Calculations on a lutetium–tantalum defect pair (LuHf–TaHf) in monoclinic HfO2 (charge -1, spin 1/2, about C1 symmetry, nucleus: Hf with 7 O at 2.01 to 2.27 Å, 3.39 Å from the atom with the most spin) with r2SCAN on HSE06 geometries (remark: hardly checked against measurements for such a metal; the isotropic part lacks core polarization) yield an isotropic component of the ¹⁷⁷Hf hyperfine tensor of 2.58 MHz and an axial part (A∥ − A_iso)/2 of the ¹⁷⁷Hf hyperfine tensor of 0.58 MHz.